Computed values

Al<sub>2</sub>Ga<sub>2</sub>SnSb<sub>2</sub>Te [C2] by DFT-HSE06 → energy of mixing from Ga4SnSb2Te and Al4SnSb2Te in the I-42m structure 0.721 meV/atom
Al3GaSnSb2Te [Cm] by r2SCAN+rVV10 (remark: doubtful: it includes the strain energy of another functional's geometry) → energy of mixing from Ga4SnSb2Te and Al4SnSb2Te in the I-42m structure 0.846 meV/atom